DFT results

AlIn6Sb7 [Cm]
functional: PBE
density: 5.238 g/cm³
mean distance to the nearest neighbour: 2.821 Å
lattice constant a: 20.24 Å
lattice constant b: 4.653 Å
lattice constant c: 11.38 Å
β of the conventional cell: 112.0 °

SnSi11 [Cm]
functional: PBEsol
remark: doubtful: it includes the strain energy of another functional's geometry
formation energy: 0.05 eV/atom

NiCu5 [P4/mmm]
functional: PBEsol
density of states within about 0.2 eV of the Fermi level: 0.466 states/eV per atom

Na2H2OSe [Pm]
functional: HSEsol
calculated band gap: 3.44 eV